DFT results

| formula | symmetry | system | method | remark | result | experimental value |
|---|---|---|---|---|---|---|
| cadmium metastannate | C2/m | -2% (010) biaxial strain | GGA-PBE | - | theoretical VBM–CBM gap 0.42 eV | unstrained CdSnO3 (perovskite): band gap 3.0 eV |
| PbSiCSn | R3m | in the GeSiCSn lattice | r²SCAN+rVV10 | - | average nearest-neighbor distance ⟨dNN⟩ 2.171 Å; first-shell ⟨d⟩ at the Pb site 2.717 Å | - |
| Sn2SSe3 | P3m1 | +1% biaxial strain in the (0001) plane | LDA | - | strain energy per atom 1.536 meV per atom; mean in-plane stress (negative in compression) 0.993 GPa | - |
| WVN2 | P3m1 | - | MACE-MPA-0 (machine-learned potential) | - | VRH shear modulus G 20.06 GPa; Hill-averaged Young's modulus 58.38 GPa; C11 276.1 GPa; C12 210.4 GPa; C13 197.6 GPa; C33 228.2 GPa | - |
| MgAuF3 | Pm-3m | - | WC | - | bulk modulus B 93 GPa | - |
| MgAl2 | Fd-3m | +1.5% biaxial strain in (001), no Poisson relaxation | MACE-MPA-0 (machine-learned potential) | - | strain energy per atom 3.413 meV per atom; mean in-plane stress (negative in compression) 1.861 GPa | - |
| CaIn2 | P63/mmc | +2.4% biaxial strain in (0001), no Poisson relaxation | r²SCAN | - | density of states within about 0.2 eV of the Fermi energy 0.149 states/eV per atom; mean in-plane stress (negative in compression) 2.715 GPa | - |
| SnSi3 | R3m | - | GFN1-xTB (tight binding) | without LO-TO splitting | highest Γ-point phonon frequency 458 cm⁻¹ | - |